Calculated properties

1. bare Cu(111), surface Cu atom (bonded to 9 Cu, and to C of the adsorbate; 0.1 Å above the adsorbate-free surface's top heavy atom; one of 3 alike) beside the adsorbed product of the step AlMe2(OiPr) → AlMe(OiPr)* + Me*, coverage 1.14 per nm²: r2SCAN+rVV10 (remark: the product may have lower forms) d_min(Cu–Cu) 2.50 angstrom, length of the longest copper–copper bond 2.55 angstrom, interatomic distance of the Cu-C bond (substrate to adsorbate) 2.21 angstrom